DFT results

When an isolated HF molecule on unsupported graphene perforated by a one-ring, six-atom pore (noncovalently adsorbed) is calculated with r2SCAN+rVV10 (remark: the molecule can also react with the sheet), the maximum displacement of the membrane atoms is 0.02 Å, the net magnetic moment is 0.00 Bohr magnetons, the largest antiparallel atomic moment, magnitude in the PAW sphere is 0.58 Bohr magnetons and the largest site-projected magnetic moment, absolute value within its PAW sphere is 0.59 Bohr magnetons.